Calculated properties

When monoclinic PdGeBi (space group C2/m) is calculated with DFT-HSE06 (remark: doubtful: it includes the strain energy of another functional's geometry), the formation energy is -0.27 eV per atom.
When monoclinic Mg$_{6}$ZnHgSe$_{6}$Te$_{2}$ (space group Cm) is calculated with DFT-PBEsol, the formation energy is -0.94 eV per atom.
When Ru7Ir5 (space group P3m1) is calculated with DFT-HSE06, the formation energy is -0.02 eV per atom.
When tetragonal Zr$_{5}$MnSb$_{2}$ (space group I4/mcm) is calculated with MS-PBEl (remark: doubtful: it includes the strain energy of another functional's geometry), the formation energy is -0.57 eV per atom.